Crystal, Symmetry, Case, Method, Remark, Result
tetragonal TiNbSe, #129, "2D sheet, 2 layers", HSE12+SOC, -, computed band gap 0.0 eV
rhombohedral Ta2RuNiSi2, #160, -, optB86b-vdW, -, hole mass (harmonic mean over directions) 0.618 m_e
rhombohedral Mg4PdAg2, #166, "Hg_Ag, 1 in 8", AM05, doubtful: it includes the strain energy of another functional's geometry, substitution energy -0.3 eV
monoclinic VMo4, #12, "(100) facet, 18.9 Å film", LDA, -, computed band gap 0.0 eV
monoclinic CuAsF5, #15, "O_F (next to 1 As), 1 in 20", rVV10, not the ground state, net spin moment of the cell 5 μB; largest spin moment on one atom 0.958 μB
AgSn5, Cmmm, -, GAM, doubtful, density of states within about 0.2 eV of the Fermi level 0.496 states/eV per atom
tetragonal YCo2BGe, #107, -, r2SCAN+rVV10, -, computed band gap 0.0 eV
monoclinic Cu4MnTe2Se2, #5, -, r2SCAN, -, density of states within about 0.4 eV of the Fermi level 0.469 states/eV per atom; spin polarisation near the Fermi level 30.76 %; largest spin moment on one atom 3.950 μB; energy of mixing from Cu4MnSe4 and Cu4MnTe4 in the I-42m structure 4.902 meV/atom